First-principles data

Q: What does HSE12s give for the (100) surface of Rb2CaSn2Se4 in C2/m (7.7 Å film)?
A: The calculated minimum direct band gap is 2.049 eV.